Simulation summary

Within r²SCAN, ordered Pd2In0.5Ga0.5Al2 [#12] (-3% uniaxial strain along [001], other dimensions held) is found to have a lowest zone-center optical phonon frequency (negative if imaginary) of 61.22 cm-1.